First-principles data

- In₂BP₃ in I-4m2, #119: rev-vdW-DF2 bulk modulus B 78 GPa